Calculated properties

| formula | space group | theory | electrons per atom (filled shells, C 2p) | band centre from the valence band top (filled shells, C 2p) [eV] | electrons per atom (filled shells, H 1s) | band centre from the valence band top (filled shells, H 1s) [eV] | electrons per atom (filled shells, N 2p) | band centre from the valence band top (filled shells, N 2p) [eV] |
|---|---|---|---|---|---|---|---|---|
| C6H15Cl2N | P-1 | r²SCAN+rVV10 | 3.0 | -4.62 | 0.7 | -4.94 | 3.3 | -6.81 |